silver aluminum disulfide [P3m1, trigonal]
functional: MS2
remark: doubtful: it includes the strain energy of another functional's geometry
relative total energy (I-42d phase taken as zero): 45.76 meV atom⁻¹